Simulation summary

crystal	symmetry	functional	result	measured
K$_{10}$Sn(PO$_4$)$_4$	P1	HSE06	calculated minimum vertical gap between the valence and conduction bands 5.30 eV	-
ZnGaON	P3m1	HSEsol	calculated minimum vertical gap between the valence and conduction bands 2.69 eV; calculated density 6.06 g cm⁻³; E$_{hull}$ (compound itself excluded from the hull) -7 meV atom⁻¹	-
TlBa3N3	P63/m	HSE06	calculated minimum vertical gap between the valence and conduction bands 1.26 eV	-
Mg$_3$Sb$_2$	I$\bar{4}$2d	HSE06	calculated minimum vertical gap between the valence and conduction bands 1.71 eV	-
Mg$_3$GeTe$_4$	R$\bar{3}$m	HSE06	calculated minimum vertical gap between the valence and conduction bands 1.73 eV	-
GaN	-	HSE06	calculated minimum vertical gap between the valence and conduction bands 3.20 eV	band gap = 3.36 eV (hexagonal, 300 K)
YAg$_3$Se$_3$	R$\bar{3}$	HSEsol	calculated minimum vertical gap between the valence and conduction bands 1.55 eV; calculated density 6.72 g cm⁻³; E$_{hull}$ (compound itself excluded from the hull) 12 meV atom⁻¹	-
Rb$_4$Au$_3$Cl	Im$\bar{3}$m	r²SCAN	calculated minimum vertical gap between the valence and conduction bands 1.58 eV	-
wolframite InNbO$_4$	-	r2SCANh	calculated minimum vertical gap between the valence and conduction bands 4.79 eV; calculated band gap with SOC 4.67 eV; calculated density 6.28 g cm⁻³; E$_{hull}$ (compound itself excluded from the hull) -59 meV atom⁻¹	-
AuAlSeS	R3m	HSE06	calculated minimum vertical gap between the valence and conduction bands 2.68 eV; calculated band gap with SOC 1.92 eV	-
SiB2S3	R-3m	HSE06	calculated minimum vertical gap between the valence and conduction bands 0.32 eV	-
PbPoO$_3$	R3c	HSE06	calculated minimum vertical gap between the valence and conduction bands 3.87 eV	-